DFT results

## the reaction SiCl2I* → SiCl2* + I* on Co/Si-terminated CoSi(100)
rev-vdW-DF2 results
remark: this method missed its lab check
forward barrier E_a,fwd, referenced to the adsorbed reactant: 0.14 eV

## decomposition of surface-bound MoO3 to surface-bound MoO2 and oxygen adatom on Mo(110)
RPBE//rev-vdW-DF2 results
forward barrier E_a,fwd, referenced to the adsorbed reactant: 0.40 eV
transition-state energy relative to the gas-phase reactant: -4.08 eV

## elementary step N(CH3)3* + * → CH3N(CH2)CH3* + H* on RuAl(100) with Al termination
RPBE//rev-vdW-DF2 results
forward barrier E_a,fwd, referenced to the adsorbed reactant: 1.52 eV
transition-state energy relative to the gas-phase reactant: 1.35 eV

## decomposition of adsorbed SiBr3I to adsorbed SiBr2I and adsorbed Br on the silicon-terminated (10-11) face of hexagonal MoSi2
r2SCAN+rVV10//rev-vdW-DF2 results
remark: the same calculation in rev-vdW-DF2 missed its lab check; the surface itself rearranges
forward barrier E_a,fwd, referenced to the adsorbed reactant: 0.61 eV
transition-state energy relative to the gas-phase reactant: -0.01 eV

## Sc–ligand bond breaking in Sc(CH3C(CH2)CH3)Cl2* to produce ScCl2* + CH3C(CH2)CH3* on the Al/Sc-terminated Al3Sc(111) slab
r2SCAN+rVV10//rev-vdW-DF2 results
remark: the same calculation in rev-vdW-DF2 missed its lab check; only an estimate, as no saddle converged
forward barrier E_a,fwd, referenced to the adsorbed reactant: 0.60 eV

## elementary step Ti(NH)I4* → Ti(NH)I3* + I* at the N/Ti-terminated (100) surface of TiN
RPBE//rev-vdW-DF2 results
remark: the barrier may be too low, as DFT didn't follow the whole path
forward barrier E_a,fwd, referenced to the adsorbed reactant: 0.17 eV

## CH3C(C)CHC(C)CH2* → CH3C(C)CH* + CH2CC* on Ru(10-15)
r2SCAN+rVV10//rev-vdW-DF2 results
remark: the same calculation in rev-vdW-DF2 missed its lab check
forward barrier E_a,fwd, referenced to the adsorbed reactant: 1.31 eV

## decomposition of surface-bound SiHBr to surface-bound SiBr and hydrogen adatom on W(110)
rev-vdW-DF2 results
remark: this method missed its lab check
forward barrier E_a,fwd, referenced to the adsorbed reactant: 0.02 eV

## elementary step Al(CH3)2F* + * → Al(CH3)2* + F* on Al3Ti(110) with Al termination
RPBE//rev-vdW-DF2 results
remark: further bonds break past the saddle
forward barrier E_a,fwd, referenced to the adsorbed reactant: 0.62 eV
transition-state energy relative to the gas-phase reactant: 0.05 eV

## elementary step HCHO* + * → HCO* + H* on TaSi2(10-12) with Si termination
optB88-vdW//rev-vdW-DF2 results
remark: the same calculation in rev-vdW-DF2 missed its lab check; the surface itself rearranges
forward barrier E_a,fwd, referenced to the adsorbed reactant: 1.18 eV
transition-state energy relative to the gas-phase reactant: -0.86 eV

## the reaction CH2CHCH* → CHCHCH* + H* on Ni(111)
optB88-vdW//rev-vdW-DF2 results
remark: the same calculation in rev-vdW-DF2 missed its lab check
forward barrier E_a,fwd, referenced to the adsorbed reactant: 0.49 eV

## the reaction Mo((CH3)3CN)2(N(CH3)2)N* → Mo((CH3)3CN)2(N(CH3)2)* + N* on Mo/N-terminated β-Mo2N(001)
optB88-vdW//rev-vdW-DF2 results
remark: the same calculation in rev-vdW-DF2 missed its lab check; the program warned about an electronic state
forward barrier E_a,fwd, referenced to the adsorbed reactant: 0.94 eV

## NH2* → NH* + H* on the N-terminated ε-TaN(10-11) surface
optB88-vdW//rev-vdW-DF2 results
remark: the same calculation in rev-vdW-DF2 missed its lab check
forward barrier E_a,fwd, referenced to the adsorbed reactant: 1.06 eV

## surface reaction AlH(N(CH3)2)(ads) → Al(N(CH3)2)(ads) + H(ads) on RhAl(110) with Al/Rh termination
rev-vdW-DF2 results
remark: this method missed its lab check
forward barrier E_a,fwd, referenced to the adsorbed reactant: 0.03 eV

## decomposition of surface-bound CH3CCH to surface-bound CH3CC and hydrogen adatom on Ir(111)
r2SCAN+rVV10//rev-vdW-DF2 results
remark: the same calculation in rev-vdW-DF2 missed its lab check
forward barrier E_a,fwd, referenced to the adsorbed reactant: 1.25 eV
transition-state energy relative to the gas-phase reactant: -2.14 eV

## reaction CuO(dmap)* → CuO* + dmap* on Cu(111), dmap: 1-dimethylamino-2-propoxide
rev-vdW-DF2 results
remark: this method missed its lab check
forward barrier E_a,fwd, referenced to the adsorbed reactant: 0.92 eV